Q: What does r²SCAN give for a neutral carbon monovacancy (site 2 of 5) in C5 Si3 Ti2 (P3m1, No. 156) (calculated in a cell of 30 atoms)?
A: The mean outward displacement of first-shell atoms from the defect site is -0.012 Å and the largest host-atom relaxation distance is 0.201 Å.

Task: estimate the PW91 result for the (11-20) surface of Si2GeSn (P3m1) (4.1 Å film, hydrogen-capped).
Answer: valence band maximum below the vacuum level 5.5 eV

Task: estimate the PBE result for C3 Hf4 N3 Nb2 (Pm, No. 6) (remark: doubtful: it includes the strain energy of another functional's geometry).
Answer: heat of formation -1.2 eV per atom

Q: What does PBE give for the (010) surface plane of Al2 Ce1 La1 Si2 (Imm2, No. 44) (film thickness 8.5 Å)?
A: The ⟨d_NN⟩ is 2.677 Å, the distance between the top and bottom atomic planes of the slab is 6.992 Å and the min. internuclear distance is 2.423 Å.

Task: estimate the PBE result for gallium substituting for aluminum (next to 6 Al and 6 Ta) in Al2 C4 Ta3 Ti3 (P3m1, No. 156) (1/8 substitution).
Answer: N(E) within ~0.4 eV of E_F 0.318 states/eV per atom

Task: estimate the SevenNet-l3i5+D3(BJ) (machine-learned potential) result for Ag2 Cl5 Na3 (C2/m, No. 12) (remark: without LO-TO splitting).
Answer: highest phonon wavenumber at q = 0 (without LO–TO splitting) 199 cm^-1

Q: What does PBE give for the (001) surface plane of As1 Mg1 Na1 (P4/nmm, No. 129) (film thickness 7.2 Å)?
A: The surface energy is 0.3 J/m2.

Q: What does PBEsol give for a (0001) slab of silver (thickness: approx. 10 Å)?
A: The lattice parameter a is 2.865 Å, the ⟨d_NN⟩ is 2.851 Å and the distance between the outermost atomic planes is 6.989 Å.

Task: estimate the rev-vdW-DF2 result for Ge1 Sb2 Zn1 (P-4m2, No. 115) (remark: doubtful).
Answer: mean Fermi velocity ⟨v_F⟩ 5.130 10⁵ m/s

Task: estimate the r²SCAN result for a neutral niobium monovacancy in K3 Nb2 O9 Ta1 (Amm2, No. 38) (30-atom host supercell, chemical potentials taken from the elemental phases) (remark: doubtful: it includes the strain energy of another functional's geometry).
Answer: E_form 15.0 eV

Task: estimate the PBE+D3 result for the (001) surface plane of O5 Sn2 Zn1 (Cmcm, No. 63) (film thickness 15.6 Å) (remark: doubtful: it includes the strain energy of another functional's geometry).
Answer: surface energy 1.8 J/m2

Q: What does PBE give for a (100) slab of Al1 Mn2 Sb1 (≈10-Å-thick layer with the outermost Sb substituted by As, indices in the ordered crystal's lattice basis)?
A: The magnetization M is 1.3 μ_B/atom.